Q: What does r2SCAN give for Ag1 As1 O4 Pb1 (P$\bar{1}$, No. 2)?
A: The volume is 15.4 Å³ per atom.

Task: estimate the r2SCAN result for La$_{3}$Rh$_{2}$Zn$_{4}$ intermetallic (C2/m, No. 12).
Answer: shear modulus 15.0 GPa, Young's modulus 41.9 GPa, Poisson ratio 0.40, density 7.37 g/cm³, hydrostatic bulk modulus 62.8 GPa and universal anisotropy index 1.0